Simulation summary

Q: What does DFT-LDA give for a (010) slab of CrNb<sub>2</sub>CN<sub>2</sub> (#44) (film thickness 4.3 Å)?
A: The calculated energy band gap is 0.00 eV.

Task: estimate the DFT (PBEsol) result for Hf5ZrN8 (R-3m).
Answer: electron effective mass m* 0.25 mₑ